Computed values

Calculations on [Ga(NH2OH)(H2O)5]³⁺(aq) (octahedral, singlet, ligand bound by 1 O on N, protonated at amine N; ligand, in any protonation state: hydroxylamine) with B3LYP-D4/C-PCM with 12 explicit outer waters yield a mean bond length from Ga to the ligand's O on N of 1.984 Å, a mean Ga–O(water) bond distance of 2.004 Å, a number of H-bonds donated to outer-shell waters of 11 and a number of solute–outer water hydrogen bonds with the solute as acceptor of 3.